{"formula": "GeSiO4", "sg": "C2", "case": "-3% biaxial strain in the (001) plane, other dimensions held", "xc": "rigid-ion Morse (force field)", "strain energy [meV/atom]": 8.505, "average in-plane stress (σ_xx + σ_yy)/2 (tensile > 0) [GPa]": -1.952}
{"formula": "Pt4S3Se3Te2", "sg": "Pm", "case": "+0.8% uniaxial strain along [010]", "xc": "PET-OMat-S (machine-learned potential)", "remark": "doubtful: it relaxed to a cell whose proportions differ from the given one's by over 8%", "strain energy [meV/atom]": 0.534, "tension-positive uniaxial stress [GPa]": 0.845}
{"formula": "zincblende zinc sulphide", "sg": "F-43m", "case": "+1.6% uniaxial strain parallel to [111]", "xc": "WC", "strain energy [meV/atom]": 1.876, "tension-positive uniaxial stress [GPa]": 1.933}
{"formula": "GaAl2N3", "sg": "P3m1", "case": "+1.5% biaxial strain in the (10-10) plane, other dimensions held", "xc": "PET-OMat-S (machine-learned potential)", "strain energy [meV/atom]": 6.805, "average in-plane stress (σ_xx + σ_yy)/2 (tensile > 0) [GPa]": 6.437}
{"formula": "scandium indium aluminum nitride ScInAl2N4", "sg": "P3m1", "case": "-2.25% (11-20) biaxial strain", "xc": "PET-MAD-S 1.6 (machine-learned potential)", "strain energy [meV/atom]": 11.67, "average in-plane stress (σ_xx + σ_yy)/2 (tensile > 0) [GPa]": -6.474}
{"formula": "WMo2N3", "sg": "P-3m1", "case": "-3% uniaxial strain along [1-100], other dimensions held", "xc": "MACE-MPA-0 (machine-learned potential)", "strain energy [meV/atom]": 22.00, "tension-positive uniaxial stress [GPa]": -24.85}
{"formula": "intermetallic NbCoCu", "sg": "Imma", "case": "-0.8% (001) biaxial strain", "xc": "PET-OMat-S (machine-learned potential)", "strain energy [meV/atom]": 1.451, "average in-plane stress (σ_xx + σ_yy)/2 (tensile > 0) [GPa]": -2.202}
{"formula": "hafnium tin selenide HfSnSe4", "case": "2D slab, uniaxially strained by -2% along a shortest lattice vector", "xc": "DFT-PBE", "remark": "doubtful", "strain energy [meV/atom]": 3.448}
{"formula": "Sn5GeSi10", "sg": "P2", "case": "-1% (100) biaxial strain", "xc": "DFT-r2SCAN", "strain energy [meV/atom]": 2.110, "average in-plane stress (σ_xx + σ_yy)/2 (tensile > 0) [GPa]": -1.356}
{"formula": "Li2SrNb2O7", "sg": "I4/mmm", "case": "+2% biaxial strain in the (001) plane", "xc": "PET-OMat-S (machine-learned potential)", "strain energy [meV/atom]": 8.935, "average in-plane stress (σ_xx + σ_yy)/2 (tensile > 0) [GPa]": 5.701}
{"formula": "indium gallium nitride In5GaN6", "sg": "P31m", "case": "uniaxial ε_[1-100] = +3%, ε_⊥ = 0", "xc": "GFN1-xTB (tight binding)", "strain energy [meV/atom]": 5.604, "tension-positive uniaxial stress [GPa]": 3.578}
{"formula": "Sn4SSe2Te", "sg": "Pmmm", "case": "[001]–[010] shear strain: +2.25%", "xc": "DFT-r2SCAN", "strain energy [meV/atom]": 0.361, "shear stress component [GPa]": 0.216}